A neutral vacant Y site (next to 1 Cu and 6 Pd) in orthorhombic Y4Pd3Cu (space group #25) (32-atom simulation cell) was studied in r2SCAN, where its density of states within about 0.4 eV of the Fermi level equals 0.652 states/eV per atom.